Compound & System & Theory & Remark & Maximum Cl–Zr–Cp_cent angle [degrees] \\
\hline
gaseous ZrCpCl2⁻ & triplet, anion of: dichloro(cyclopentadienyl)zirconium & ωB97X-D3(BJ) & a ground state's spin is unsure & 129 \\